| Formula | System | Method | Remark | Result |
|---|---|---|---|---|
| F interstitial in an amorphous In-Ga mixed oxide (In:Ga = 1:5 by moles of metal) | electron chemical potential at the CBM, ½F2 as the reservoir | HSE06 | a learned potential made the glass; not checked against measurements | formation energy standard deviation among defect sites, charge -1 0.25 eV |
| oxygen vacancy in amorphous indium–gallium–zinc oxide (In:Ga:Zn atomic ratio 1:4:1) | electron chemical potential at the CBM, ½O2 as the reservoir | DD-PBE0 | a learned potential made the glass; not checked against measurements | formation energy standard deviation among defect sites, charge +2 0.69 eV |
| V_O + 1H defect complex in a-InGaZnO4 (270 K/ps quench) | EF at the CBM, chemical potentials referenced to ½O2 and ½H2 | r²SCAN | a learned potential made the glass; not checked against measurements | formation energy standard deviation among defect sites, charge +1 0.37 eV |
| single hydrogen atom at an oxygen vacancy site in amorphous In-Ga-Zn oxide, cation ratio In:Ga:Zn = 3:2:1 | EF at the CBM, chemical potentials referenced to ½O2 and ½H2 | HSE06 (relaxed in HSE06) | a learned potential made the glass; not checked against measurements | formation energy standard deviation among defect sites, charge +1 0.29 eV |
| interstitial H in amorphous In-Ga-Zn-O with an In:Ga:Zn atomic ratio of 5:1:3 | electron chemical potential at the CBM, ½H2 as the reservoir | HSE06 (relaxed in HSE06) | a learned potential made the glass; not checked against measurements; some of its traps are shallow in r2SCAN, and may ionise in a larger cell | formation energy standard deviation among defect sites, charge -1 0.31 eV |
| substitutional N at the O site in a-InGaZnO with In:Ga:Zn = 2:1:1 | EF at the CBM, chemical potentials referenced to ½N2 and ½O2 | HISS | a learned potential made the glass; not checked against measurements, and a related check on crystals missed; a single hole may be bound too weakly | formation energy standard deviation among defect sites, charge 0 0.28 eV |
| interstitial F in amorphous In-Ga-Zn-O with an In:Ga:Zn atomic ratio of 3:1:1 | electron chemical potential at the CBM, ½F2 as the reservoir | HISS | a learned potential made the glass; not checked against measurements | formation energy standard deviation among defect sites, charge -1 0.25 eV |
| interstitial H in amorphous In-Ga-Zn oxide (In:Ga:Zn = 5:1:6) | Fermi level at the conduction band minimum, against ½H2 | HSE06 (relaxed in HSE06) | a learned potential made the glass; not checked against measurements | formation energy standard deviation among defect sites, charge +1 0.18 eV; width (standard deviation) of the distribution of formation energies over sites for charge -1 (hydride centers only at -1) 0.29 eV |
| substitutional F at the O site in a-InGaZnO with In:Ga:Zn = 3:1:2 | EF at the CBM, chemical potentials referenced to ½F2 and ½O2 | DD-PBE0 | a learned potential made the glass; not checked against measurements; some sites trap no further electrons | formation energy standard deviation among defect sites, charge +1 0.37 eV |
| nitrogen substituting for oxygen in amorphous indium gallium oxide with In:Ga = 1:1 | EF at the CBM, chemical potentials referenced to ½N2 and ½O2 | HISS | a learned potential made the glass; not checked against measurements, and a related check on crystals missed; a single hole may be bound too weakly | formation energy standard deviation among defect sites, charge 0 0.18 eV |
| H-occupied O vacancy in amorphous Ga-Zn oxide with Ga:Zn = 1:2 | EF at the CBM, chemical potentials referenced to ½O2 and ½H2 | DD-PBE0 | a learned potential made the glass; not checked against measurements; some of its traps are shallow in r2SCAN, and may ionise in a larger cell | formation energy standard deviation among defect sites, charge -1 0.45 eV |
| Cl on O's site in amorphous In-Ga-Zn oxide (In:Ga:Zn = 2:1:2) | Fermi level at the conduction band minimum, against ½Cl2 and ½O2 | HISS | a learned potential made the glass; not checked against measurements | formation energy standard deviation among defect sites, charge +1 0.42 eV |